DFT results

With LDA, we obtain for the (001) surface of Cu2Sb-type MnAlGe [P4/nmm] (5.8 Å film) a magnetic moment of 0.73 μB/atom.
Calculations on TiCrN2 [P4/mmm] with PBE yield a magnetic moment of 0.62 μB/atom.
With PBE, we obtain for Bi3Fe3S8 [R-3m] a magnetic moment of 0.92 μB/atom.
Calculations on the FePd (11-20) surface [R-3m] (9.3 Å film) with LDA yield a magnetic moment of 1.61 μB/atom.
Calculations on the (100) surface of CoCu4 [C2/m] (11.0 Å film) with WC yield a magnetic moment of 0.31 μB/atom.
Calculations on the (110) surface of B2 CoFe [Pm-3m] (6.0 Å film) with revPBE yield a magnetic moment of 2.30 μB/atom.
Calculations on the FeNiB2 (010) surface [Amm2] (7.3 Å film) with PBE yield a magnetic moment of 0.35 μB/atom.
With LDA, we obtain for CsCrAs2Te7 [C2] a magnetic moment of 0.27 μB/atom.